First-principles data

Crystal & System & Theory & Remark & Result \\
\hline
an O vacancy with added 2 H near the interface of amorphous SiO2 on amorphous InGaZnO4 & 6.3 Å into the amorphous InGaZnO4 from interface 2 & HISS & one site in one model; an unsure charge correction; a lower structure may be missing; the passivant doesn't stay bonded at the defect; includes a wider rearrangement of the stack; its depth differs with its charge; not checked against measurements & passivation reaction energy (negative if exothermic) exchanging atoms with H2 molecules (Fermi level at mid-gap of amorphous InGaZnO4) -3.72 eV \\
C vacancy with added 3 H near the interface of nitrided SiO2 on the polar faces of 4H-SiC & 3.8 Å into the 4H-SiC from interface 1, the Si face, (0001), of 4H-SiC against nitrided SiO2 & r2SCAN & one site in one model; not checked against measurements & passivation reaction energy (negative if exothermic) exchanging atoms with H2 molecules (Fermi level at mid-gap of 4H-SiC) -0.60 eV \\
V_O–2H complex near the interface of a-HfO$_{2}$ on a-SiO$_{2}$ & 5.5 Å into the amorphous HfO2 from interface 1 & r2SCAN & one site in one model; a lower structure may be missing; not checked against measurements & passivation reaction energy (negative if exothermic) exchanging atoms with H2 molecules (Fermi level at mid-gap of amorphous HfO2) -1.04 eV \\